Q: What does r2SCAN+rVV10//rev-vdW-DF2 give for the elementary step CH3NHCH* + * → CH3NHC* + H* on Ru(10-11) (remark: not checked against measurements)?
A: The reaction energy (each species adsorbed separately) is -0.74 eV.